First-principles data

* a-HfO2 surface covered with fluorine at 6.7 atoms/nm², reaction [C2H6N]* + MoO2Cl2 → Cl* + [C2H6N]MoO2Cl at a full inhibitor layer of (dimethylamino)trimethylsilane (bound by SiMe3(NMe2) + F* → C2H6N* + SiC3H9F; 2.5 per nm²), less one molecule per cell,, 1.19 nm² of surface per supercell: rev-vdW-DF2//r²SCAN+rVV10 (remark: not checked against measurements; one patch of a glass that a learned potential made; the slab has a lower form) transition-state energy (relative to the separated reactants) 1.03 eV, activation barrier (from the adsorbed state) 2.11 eV
* clean Cu(111), reaction HfCp2Me2 → HfC11H13* + CH3* (HfCp2Me2 = bis(cyclopentadienyl)dimethylhafnium) at a full inhibitor layer of pyridine (bound by pyridine → C5H4N* + ½ H2; 4.7 per nm²), 1.48 nm² of surface per supercell: rev-vdW-DF2//r²SCAN+rVV10 (remark: not checked against measurements; a structure isn't fully relaxed; a surface atom is drawn up, over an unknown barrier; from a constrained structure, not a true saddle; the inhibitors move aside, over an unknown barrier) transition-state energy (relative to the separated reactants) 4.42 eV, activation barrier (from the adsorbed state) 4.96 eV, shift of the transition-state energy by the inhibitor (inhibited less uninhibited surface, each at its best site) 4.36 eV